When ZrRhPt6 (space group P4/mmm) is calculated with DFT-r2SCAN, the absolute value of the spin moment μS at the Rh site (SOC included) is 0.90 Bohr magnetons, the absolute value of the spin moment μS at the Pt site (SOC included) is 0.17 Bohr magnetons and the net spin magnetic moment including spin–orbit interaction is 1.84 μB per formula unit.

We ran r²SCAN+rVV10 on Tl₃Bi₂UTe₆ (space group C2/m, No. 12) and found that its absolute value of the spin moment μS at the U site (SOC included) is 2.52 Bohr magnetons.

When SrBiPtO6 (space group P312) is calculated with DFT-r2SCAN, the absolute value of the spin moment μS at the Pt site (SOC included) is 0.22 Bohr magnetons and the net spin magnetic moment including spin–orbit interaction is 0.70 μB per formula unit.

We ran DFT-r2SCAN on FeIr (space group I41/amd) and found that its absolute value of the spin moment μS at the Fe site (SOC included) is 3.04 Bohr magnetons.